Simulation summary

[RPA@r²SCAN] graphite (C) (P63/mmc), P63/mmc starting geometry: E − E(diamond structure) = 14.22 meV atom⁻¹
[HSE06] Ge-III (remark: doubtful: it includes the strain energy of another functional's geometry): E − E(diamond structure) = 170.4 meV atom⁻¹